Crystal; Symmetry; System; Functional; Remark; Result
GaMe3 adsorbed on AlN(0001), with OH on three in four of the top Al atoms and H2O on the rest; -; molecular adsorption, coverage 1.00 nm⁻²; ωB97M-V//r2SCAN+rVV10; "not checked against measurements; the slab has an unscreened polarization field; the surface is metastable, as it has a lower form; a bond of the surface opens"; adsorption energy, negative when adsorption is favourable -0.83 eV
β-Si3N4(10-10) surface terminated with 4.5 NH2 and 4.5 NH per nm²; -; band of the N-H stretch of NH bonded to two Si (2 modes per cell) at the reacting site after the step N-H* + Hf(NMe2)4 → N-Hf(NMe2)3* + HNMe2, in-plane cell area of 1.3 nm²; r2SCAN+rVV10; the product may have lower forms; "⟨d⟩ of the stretching bonds 1.012 Å; Cartesian harmonic force constant k coupling the two atoms along their bond 41.8 eV/Å²"
non-crystalline In–Ga–Zn oxide with [In]:[Ga]:[Zn] = 3:1:1; -; "In atom (bonded to 6 O; 2.11 Å from the defect) at an O vacancy (charge +2; the missing O was bonded to 2 In and 1 Ga; nearest metals Ga at 1.7 Å, In at 2.1 Å, In at 2.3 Å, In at 3.2 Å and Ga at 3.3 Å)"; HSE06 on r2SCAN geometries; "such values missed their lab check, which had only other elements; a learned potential made the glass"; C_Q (e²qQ/h) of ¹¹⁵In -199 MHz
amorphous Ga-Zn-O with Ga:Zn = 1:1; -; "Ga atom (bonded to 4 O; 3.04 Å from the defect) at interstitial H (charge -1; as a hydroxyl; nearest metals Zn at 2.4 Å, Zn at 2.5 Å, Ga at 2.6 Å, Zn at 2.7 Å and Ga at 2.9 Å)"; HSE06 on r2SCAN geometries; "such values missed their lab check; a learned potential made the glass; metals trap two of the electrons"; ⁷¹Ga quadrupolar coupling constant C_Q 17.1 MHz
interstitial Bi impurity in hydrogenated silicon nitride dielectric (amorphous SiN:H, [H] = 20 at.%); -; mean over the most stable site of each cell; PBEsol on r2SCAN geometries; "not checked against measurements; the glass is a bond-switching model; this method may prefer other sites; the guest binds to a flaw of the glass in some cells"; E(+/0) - E_VBM 1.65 eV
the reaction Rh(CH2CHCH2)(CO)2* → Rh(CH2CHCH)(CO)2* + H* on Al/Rh-terminated RhAl(110) precovered with 15.8 Al per nm²; -; 1.01 nm² cell; optB88-vdW//rev-vdW-DF2; "the same calculation in rev-vdW-DF2 missed its lab check on clean surfaces' barriers; the surface itself rearranges; it binds differently on the clean surface"; transition-state energy relative to that on the clean surface, both referenced to the gas phase 1.43 eV
nitrogen substituting for oxygen near the interface of amorphous Al2O3 on amorphous In3GaZn2O8; -; 6.9 Å into the amorphous In3GaZn2O8 from interface 1, at a site bonded to 1 Ga + 1 In + 2 Zn, Fermi level at the VBM of amorphous In3GaZn2O8, against N2 molecules and O2 molecules; r2SCAN; "one site in one model; includes a wider rearrangement of the stack; not converged with the cell's size; its depth differs with its charge; not checked against measurements"; formation energy (q = +4) 1.11 eV
alpha-aluminium oxide; R-3c, No. 167; defect pair of germanium incorporated on the aluminum sublattice and calcium incorporated on the aluminum sublattice, charge -1, spin 1/2, about C3 symmetry, nucleus: Al with 6 O at 1.84 to 1.99 Å, 3.51 Å from the atom with the most spin, mean of 3 alike; DD-PBE0 on HSE06 geometries; "this charge is never the stable one; the isotropic part lacks core polarization"; "isotropic hyperfine parameter a for ²⁷Al 6.85 MHz; ²⁷Al anisotropic hyperfine constant b (A∥ = a + 2b) 0.66 MHz"
Al3Ru2; I4/mmm, No. 139; vacancy-mediated yttrium diffusion, substituting for Al, as a complex with a vacant Al site; r2SCAN; "not checked against measurements; an upper bound; activation energies built on it missed their lab check"; "migration barrier within the (001) plane 1.83 eV; upper limit on the migration energy for diffusion in all three dimensions 4.00 eV; energy of the highest solute–vacancy exchange transition state above the lowest-energy solute–vacancy pair 0.33 eV"
HCl* dissociation to Cl* + H* on Pt-precovered (7.6 nm⁻²) Si-terminated PtSi(011) (axes b < a < c); -; in-plane cell area 1.58 nm²; RPBE//rev-vdW-DF2; "the layer has a lower arrangement that the search missed; the saddle has no imaginary mode on a rigid slab; it binds differently on the clean surface"; transition-state energy relative to that on the clean surface, both referenced to the gas phase -0.01 eV
(111)-oriented bixbyite Y2O3 with a clean surface; -; reaction YCl3* + PEt3(g) → YCl3(PEt3)* at a top Y atom (originally bonded to 5 O), surface area of 1.94 nm² per cell; RPBE//r2SCAN+rVV10; "not checked against measurements; a state may be metastable"; ΔE_rxn for the ligand-uptake step 0.18 eV
non-crystalline In–Ga–Zn oxide with [In]:[Ga]:[Zn] = 2:3:1; -; O atom (neighbours Ga at 1.86 Å (which has 4 O), Zn at 1.88 Å (4 O), In at 2.10 Å (6 O)), no defects, quench #8, broadening = 1 eV, energy calibrated to expt. ZnO peak; LAK with a full core hole on r2SCAN geometries; "not checked against measurements; a learned potential made the glass"; "maximum cross-section σ_max of the 1st of 2 O K-edge absorption peaks 1.08 Mb; O K-edge XANES peak height (absolute cross section, 2nd of 2 peaks) 0.68 Mb"
cleavage of the Si–N bond of the silicon nitride cluster model Si(OH)3-NH2 by HF in aqueous solution; -; etchant 1 mol dm⁻³, 1 additional explicit solvent water, associative mechanism; ωB97M-V/C-PCM//B3LYP-D4; "this method missed its lab check; another of the molecules may react from a side branch more easily; ωB97M-V's Si-N barriers are far below those from measured etch rates"; "Δ‡G at 25 °C (greatest increase from the reactants or any preceding local minimum) 33.7 kJ mol⁻¹; log10(k_Eyring/s⁻¹) per bond at 25 °C with 1 mol/L etchant 6.9"
an O vacancy in amorphous In2O3; -; -; HSE06 (relaxed in HSE06); "a learned potential made the glass; not checked against measurements; the RPA puts such levels lower in energy; some of its traps are shallow in r2SCAN, and may ionise in a larger cell"; sample-to-sample standard deviation of the ε(+2/0) charge transition level, each charge state at its most stable site 0.14 eV
amorphous Si2N2O whose surface holds 1.7 NH2, 3.4 OH and 3.4 NH per nm², following adsorption of 6.8 HCl per nm²; -; removal of one surface atom as H2O(g), surface area of 1.18 nm² per cell; rev-vdW-DF2//r2SCAN+rVV10; "not checked against measurements; a rebuilt layer, which a real surface needn't reach; an upper bound; one patch of a glass that a learned potential made; the starting surface has a lower form"; removal energy at the easiest site found, with any ligands taken from the surface 1.51 eV
bare wurtzite ZnO(10-10); -; ordered monolayer of the carboxylic acid C7H6O2 (R-COOH → RCOO* + H*, R = phenyl, H* on a surface anion); r2SCAN+rVV10 on rev-vdW-DF2 geometries; "not checked against measurements; a small difference, which magnifies errors"; "reaction energy per additional molecule as coverage goes from 2.39 to 2.98 nm⁻² (negative if favourable) -3.1 eV; reaction energy per additional molecule as coverage goes from 2.98 to 3.98 nm⁻² (negative if favourable) -1.6 eV"
Ir(cod)Cp adsorbed on Ir(211) precovered with 5.5 H per nm²; -; 1.82 nm² cell, cod: 1,5-cyclooctadiene; r2SCAN+rVV10//rev-vdW-DF2; the same calculation in rev-vdW-DF2 missed its lab check on clean surfaces; "formation energy (against Ir(cod)Cp(g)) -3.00 eV; change in E_ads with respect to the pristine surface (positive = less strongly bound) 1.59 eV"
gaseous NbCl5(py)⁻; -; doublet, anion of: pentachloro(pyridine)niobium; ωB97X-D3(BJ); -; "Hirshfeld atomic charge of Nb 0.56 e; algebraically smallest Hirshfeld charge of an individual chlorine atom -0.36 e; most positive stockholder (Hirshfeld) charge of any Cl atom -0.29 e; Hirshfeld charge on the pyridine ligand 0.05 e; integrated spin density on the Nb atom (Hirshfeld partitioning) 0.80; lowest Hirshfeld atomic spin density among the Cl atoms 0.00"
Ta2N (tantalum heminitride); P-31m, No. 162; interstitial indium; PBEsol on r2SCAN geometries; not checked against measurements; solution energy of In relative to bulk In 9.11 eV
an O vacancy in amorphous Sn-Zn oxide (Sn:Zn = 1:1); -; -; DD-PBE0; "a learned potential made the glass; not checked against measurements; in r2SCAN it would probably ionise first at most sites; a larger cell would probably lower r2SCAN's barrier at most sites"; σ_sites of the minimum single-hop vacancy hopping barrier, q = 0 0.57 eV
clean Mo(211) surface; -; recoil ejection of Mo from the surface, Mo given momentum along the outward surface normal, 12 Mo-Mo bonds to the rest of the surface, Δz = 1.05 Å below the highest atom, 0.97 nm² cell, 0 K; r2SCAN molecular dynamics; not checked against measurements; "outward kinetic energy of escaped molybdenum (estimated, 9.333 eV recoil) 0.43 eV; outward kinetic energy of escaped molybdenum (estimated, 11.99 eV recoil) 3.18 eV"
single chromium adatom supported on monolayer HfS2 in the 1T phase; -; -; r2SCAN+rVV10; "this method missed its lab check on metal adatoms; may depend on the cell and k-mesh"; adsorption energy relative to the free atom (negative = bound) -2.424 eV
clean Ru(0001) surface; -; band of the symmetric Ru-C stretch of CH2 bonded to C and two Ru (one mode per cell) at the reacting site after the step Et* → CH2=CH2* + H* (earlier: Et is adsorbed alone), in-plane cell area of 1.0 nm²; PBEsol; the product may have lower forms; ⟨d⟩ of the stretching bonds 2.186 Å
amorphous Ga-Zn-O with Ga:Zn = 1:2; -; "O atom (bonded to 2 Ga and 1 Zn; 3.08 Å from the defect) at an O vacancy (charge 0; the missing O was bonded to 1 Ga and 2 Zn; nearest metals Ga at 1.5 Å, Zn at 1.5 Å, Zn at 2.1 Å, Ga at 3.2 Å and Zn at 3.4 Å)"; r2SCAN; "such values missed their lab check; a learned potential made the glass"; "oxygen-17 quadrupolar coupling C_Q 5.54 MHz; ηQ 0.58"
C; Fd-3m; Mg on C's site, neutral, 2 unpaired electrons; r2SCAN; "rough, as its spin state depends on the k-points; rough, as a distortion around the defect is nearly unstable; sensitive to a small gap between the defect's levels"; "on-site force constant of Mg along the softest direction 23.1 eV/Å²; on-site IFC of Mg (intermediate axis) 23.1 eV/Å²; maximum principal value of the onsite force-constant tensor Φii of the magnesium atom 31.0 eV/Å²"
the gas-phase ligand exchange WH3F3 + SiH4 → WH4F2 + SiH3F; -; -; ωB97X-D3(BJ); -; "length of the new tungsten–hydrogen bond in the first reaction product 1.68 Å; first-product Mayer bond order for the newly created W–H bond 0.91; q_Hirshfeld(W) in product 1 0.62 e; r(Si–F) for the bond formed in the second product 1.61 Å; Mayer bond index for the Si-F bond formed in the second product 1.06; q(Si) (Hirshfeld, second product) 0.43 e"
RuAl; Pm-3m; Be on Al's site; RPBE on r2SCAN geometries; not checked against measurements; solution energy of Be relative to bulk Be and bulk Al 1.32 eV
aqueous conversion of [Fe(C3H4N2)2(OH)(H2O)3]²⁺ (octahedral, sextet, ligand bound by 2 ring N, protonated at ring N ×2) to [Fe(C3H4N2)2(OH)(H2O)2]²⁺ (trigonal bipyramidal, sextet, ligand bound by 2 ring N, protonated at ring N ×2); -; "balanced by liquid water; ligand, in any protonation state: pyrazole"; LC-ωPBE-D3(BJ)/SMD//B3LYP-D4 with no outer waters; not checked against measurements; standard Gibbs energy change (ΔG°, 25 °C) 17.5 kJ mol⁻¹
clean Ti(0001) surface; -; "surface Ti atom (bonded to 9 Ti, and to Cl of the adsorbate; level with the adsorbate-free surface's top heavy atom; one of 5 alike) beside the adsorbed product of the step MoCl5 → MoCl4* + Cl*, surface coverage 0.84 nm⁻²"; PBEsol ΔSCF on r2SCAN+rVV10 geometries; "its lab check passed, but had no case like this; the product may have lower forms"; "Ti 2p3/2 core-level binding energy relative to EF (calibrated against one experimental peak) 453.69 eV; Ti 2p3/2 binding energy shift relative to the substrate peak -0.05 eV"
aqueous OH⁻ attack on the Sn-O bond joining Sn(CH3)2(OH) and OSn(OH)2CH3 in a tin-oxo resist cluster model; -; hydrolysis in 1 M etchant with 3 extra explicit solvent waters; r2SCAN-D4/SMD//B3LYP-D4; "this method missed its lab check; no saddle was found, so a constrained structure stands in for it; includes the metal's uptake of water; the metal may hold too few waters; forms with a further bridge, which can be much lower, were left out"; activation free energy ΔG‡ for breaking the Sn-O bond at 25 °C (referenced to infinitely separated reactants) -19.6 kJ mol⁻¹
Si(100)-(2×1) with a monolayer of hydrogen (one H on every dimerized Si); -; reaction Si-H* + SiH2(NHtBu)2 → Si-NHtBu* + SiH3(NHtBu) (ligand's swap with surface hydrogen), in-plane supercell area of 1.18 nm²; r2SCAN+rVV10; -; "μz(TS) − μz(initial surface) per cell with z pointing out of the surface 0.28 e Å; Hirshfeld charge on the reacting H atom in the transition state -0.11 e; Hirshfeld charge on the reacting N atom in the transition state -0.14 e; outward dipole moment change Δμ per cell after the reaction step, relative to the surface before it, excluding any gas-phase product 0.27 e Å"
amorphous SiO2 with 4.1 OH per nm²; -; "band of the antisymmetric deformation of CH3 bonded to C (mixed with the scissor of CH2 bonded to C and N; 5 modes per cell) at the reacting site after the step O-H* + SiMe3(NEt2) → O-SiMe2(NEt2)* + CH4, 1.5 nm² cell"; PBEsol; "such values missed their lab check in r2SCAN+rVV10; one small patch, and a learned potential made the glass; the product may have lower forms"; harmonic band position averaged over modes with intensities as weights 1422 cm^-1